MgGeP<sub>2</sub>O<sub>8</sub> (C2/m, no. 12) by PET-OMAD-S (machine-learned potential) => bulk modulus 93 GPa
GaAgSeTe (Cc, no. 9), under an applied pressure of 6 GPa by HLE17 => computed band gap 1.26 eV
MoV<sub>2</sub>B<sub>6</sub> (molybdenum vanadium boride) (P6/mmm, no. 191) by PET-OMAD-S (machine-learned potential) => shear modulus (Hill average) 186.6 GPa, Young's modulus (Hill average) 452.3 GPa, elastic constant C11 571.2 GPa, elastic constant C12 95.75 GPa, elastic constant C13 180.8 GPa, elastic constant C33 334.0 GPa
WC-type TaN, +1.5% biaxial strain in (10-10), no Poisson relaxation by DFT-PBEsol (remark: without LO-TO splitting) => highest zone-center phonon frequency 512 cm⁻¹
intermetallic HfAgGa (P-6m2, no. 187) by SevenNet-0 (machine-learned potential) => lowest optical phonon at the zone centre (negative if imaginary) 71.48 cm⁻¹
La3ZnN (P4/mmm) by PET-OMat-S (machine-learned potential) => bulk modulus 53 GPa
monoclinic AlNbO4 (C2/m) by PBE0+SOC => computed band gap 5.89 eV
rock-salt CdS (Fm-3m, no. 225), (110)-plane biaxial strain: -0.5% by MACE-MPA-0 (machine-learned potential) => energy relative to the unstrained cell 0.380 meV/atom, mean in-plane stress, positive in tension -0.586 GPa
HfTlS<sub>2</sub>Cl (P2<sub>1</sub>/m, no. 11), under uniaxial strain of -3% in the [010] direction by OFR2 => energy relative to the unstrained cell 7.096 meV/atom, uniaxial stress, positive in tension -2.836 GPa
intermetallic La<sub>2</sub>Rh (R-3m, no. 166), (0001)-plane biaxial strain: -0.8% by DFT (LDA) (remark: doubtful: it relaxed to a cell whose proportions differ from the given one's by over 8%) => computed band gap 0.00 eV
Si3C (P31m) by HSEsol => computed band gap 1.42 eV
intermetallic NiIn<sub>2</sub> (P4/mmm, no. 123) by r2SCAN+rVV10 => density of states within about 0.2 eV of the Fermi level 0.502 states/eV per atom, mean Fermi velocity 7.525 10⁵ m/s
TlCaO<sub>6</sub>Br (P312, no. 149) by DFT-r2SCAN => density 5.769 g/cm³, mean distance to the nearest neighbour 1.914 Å, lattice constant a 5.358 Å, lattice constant c 4.867 Å, mean distance from the Br site to its 6 nearest neighbours 1.798 Å
SrCu2O2 (I41/amd) by DFT-PBEsol => volume 14.3 Å³ per atom
Ga2Al2As3Sb (Fmm2) by DFT-PBEsol => hole mass (harmonic mean over directions) 0.140 m_e, shear modulus (Hill average) 37.70 GPa, Young's modulus (Hill average) 94.88 GPa, Poisson's ratio (Hill average) 0.258, Vickers hardness (empirical estimate) 5.693 GPa
Ga<sub>2</sub>PN (P4/mmm, no. 123) by MACE-MPA-0 (machine-learned potential) => volume 13.3 Å³ per atom